Calculated properties

r2SCAN+rVV10 predicts that Ba2 Ga1 Sc1 Te5 in Cmc21, #36 has an average net Bader charge per Ba atom of 1.40 e, an average net Bader charge per Sc atom of 1.71 e, an average net Bader charge per Ga atom of 0.68 e and an average net Bader charge per Te atom of -1.04 e.

DFT-r2SCAN gives Cu1 F4 Rb1 in P21/c, #14 an effective hole mass along a direction 10° from the a axis of 3.3 mₑ, an effective hole mass parallel to b of 3.8 mₑ and a hole effective mass at 10 degrees from the direction perpendicular to the ab plane of 3.8 mₑ.

DFT-r2SCAN gives Ba4AgF10 in R-3m a 4d-projected electron count per Ag site in the occupied bands of 9.3, a normalized first moment of the occupied Ag 4d projected density of states about the VBM of -2.37 eV, a 5p-projected electron count per Ba site in the occupied bands of 5.9, a normalized first moment of the occupied Ba 5p projected density of states about the VBM of -10.05 eV, a 2p-projected electron count per F site in the occupied bands of 5.8 and a normalized first moment of the occupied F 2p projected density of states about the VBM of -2.67 eV.

r2SCAN+rVV10 gives K2 Sb2 Se6 Sn1 in P-3, #147 a shortest Sb–Se bond length of 2.60 Å, a shortest Sn–Se bond length of 2.71 Å and a shortest K–Se bond length of 3.35 Å.

DFT-r2SCAN gives Co3 Ir1 Ni12 in P4/mmm, #123 a resistivity × MFP, worst axis of 9.14 ×10⁻¹⁶ Ω m² and a transport spin polarization of 49 %.

r2SCAN shifted to the HSE06 gap gives O11 Te4 Yb2 in C2/c, #15 an optical absorption edge at 1 μm⁻¹ (direct transitions only) of 3.89 eV, a calculated absorption edge offset above Eg of 0.02 eV, an optical absorption edge at 10 μm⁻¹ (direct transitions only) of 3.99 eV, a direct optical absorption coefficient α at λ = 589 nm of 0.00 per μm and a theoretical maximum power conversion efficiency of a 0.5 μm thick solar cell from direct absorption of 0.1 %.

DFT-HSE06 gives C1 Cl1 Gd2 N3 in Cmmm, #65 a calculated minimum direct band gap of 2.85 eV.

DFT-r2SCAN gives the 119Sn Mössbauer parameters of Au3 Ba2 In1 Sn4 in P-4m2, #115 a mean isomer shift δ with respect to CaSnO3 or SnO2 of 2.10 mm/s.